{"formula": "alpha-quartz silicon(IV) oxide", "case": "Ge_Si-C_Si complex, charge -1, spin 1/2, about C1 symmetry, nucleus: O with 1 Si at 1.58 Å and 1 Ge at 1.80 Å, 1.8 Å from the atom with the most spin", "xc": "r2SCAN on HSE06 geometries", "remark": "this charge is never the stable one; in a test radical the isotropic part was over 25% off the all-electron value", "¹⁷O isotropic hyperfine coupling constant [MHz]": -65.7, "¹⁷O dipolar hyperfine coupling T (A∥ = a_iso + 2T) [MHz]": -4.03}